crystal, system, functional, remark, electrostatic potential step (vacuum above minus below) [mV], interlayer shear mode of rigid layers [cm-1], interlayer breathing mode of rigid layers [cm-1]
an antiparallel bilayer of SnS2 on GaS in AbbA CbA stacking, "sites lettered from the bottom, anions in capitals, strained to a common lattice", rev-vdW-DF2, not checked against measurements, -49.4, 18.4, 30.8